Simulation summary

1. amorphous InGaZnO4 (a-InGaZnO4), O atom (of those within 4 Å) whose 1s level changes most at an O vacancy (charge 0): r²SCAN ΔSCF (remark: not checked against measurements; a learned potential made the glass; some sites may ionize in a larger cell; some sites include a lasting rearrangement of the glass) average O 1s binding energy shift of the 5 O atoms coordinated by 1 In, 1 Ga and 2 Zn, with respect to the O average in the defect-free film 0.23 eV, average O 1s BE shift for the 4 sites with 1 In and 3 Zn nearest neighbors (vs. the O mean in the defect-free film) -0.28 eV